Formula, Symmetry, System, Theory, Result
ZrPS, P4/nmm, -, r2SCAN+SOC, DOS within ~0.2 eV of E_F 0.300 states/eV per atom
CdI2-type SiS2, P-3m1, "C substituting for S, 1 in 48", SevenNet-l3i5+D3(BJ) (machine-learned potential), energy of substitution 3.82 eV